cubic ZrPdPb [F-43m, cubic], on the lattice of TiPdPb; MACE-MPA-0 (machine-learned potential); longitudinal wave speed c$_{L}$ in a polycrystal: 4.396 km s⁻¹; transverse sound velocity v$_{t}$ of the polycrystalline aggregate: 1.944 km s⁻¹; Debye temperature from elastic constants: 236.4 K
tetragonal Sc$_{5}$Co$_{4}$In [P4/mmm, tetragonal]; r²SCAN; longitudinal wave speed c$_{L}$ in a polycrystal: 5.519 km s⁻¹; transverse sound velocity v$_{t}$ of the polycrystalline aggregate: 3.256 km s⁻¹; Debye temperature from elastic constants: 418.1 K
cubic Ba$_{2}$IrO$_{6}$ [Fm-3m, cubic]; MACE-MPA-0 (machine-learned potential); longitudinal wave speed c$_{L}$ in a polycrystal: 3.415 km s⁻¹; transverse sound velocity v$_{t}$ of the polycrystalline aggregate: 1.599 km s⁻¹; Debye temperature from elastic constants: 211.7 K
orthorhombic Ni$_{3}$Cu [Pmmn, orthorhombic]; r²SCAN; longitudinal wave speed c$_{L}$ in a polycrystal: 5.782 km s⁻¹; transverse sound velocity v$_{t}$ of the polycrystalline aggregate: 2.925 km s⁻¹; Debye temperature from elastic constants: 442.5 K